Simulation summary

| Formula | Symmetry | Theory | Result |
|---|---|---|---|
| CaScPt2Zn2 | P-3m1 | DFT (r2SCAN) | intensity reflection coefficient at 450 nm 48 %; intensity reflection coefficient at 550 nm 61 %; intensity reflection coefficient at 633 nm 63 %; intensity reflection coefficient at 650 nm 62 % |
| Ga2PtRh2 | P-3m1 | DFT (r2SCAN) | V/N 15.2 Å3/atom |
| Au8Ag2Cu | C2/m | DFT (r2SCAN) | interband ε_2 at 0.5 eV 69; interband ε_2 at 0.75 eV 22; interband ε_2 at 1 eV 8.5; interband ε_2 at 1.25 eV 4.4; interband ε_2 at 1.5 eV 2.6; interband ε_2 at 2 eV 2.8 |
| Bi2Au3RbCs2 | R-3m | hybrid DFT (HSE06) | theoretical E_gap 1.52 eV |